Simulation summary

With r2SCAN+rVV10 with HSE06 band edges, we obtain for tetragonal tungsten trioxide (001) on a cubic SiGe (110) substrate a valence offset (film less substrate) of -2.27 eV and a conduction offset (film less substrate) of -1.61 eV.

With r2SCAN+rVV10 with HSE06 band edges, we obtain for t-HfO2 (100) on a cubic yttrium oxide (110) substrate a valence offset (film less substrate) of 0.41 eV and a conduction offset (film less substrate) of 1.04 eV.

Calculations on orthorhombic Gd3GaO6 (110) on a t-ZrO2 (100) substrate with r2SCAN+rVV10 with HSE06 band edges (remark: 4f levels left out) yield a valence offset (film less substrate) of 0.78 eV and a conduction offset (film less substrate) of 0.41 eV.

Calculations on P-4m2 InGaP2(112) [zincblende (110)] on Pnnm PtO2(100) with r2SCAN+rVV10 with HSE06 band edges yield a valence offset (film less substrate) of 0.51 eV and a conduction offset (film less substrate) of 0.18 eV.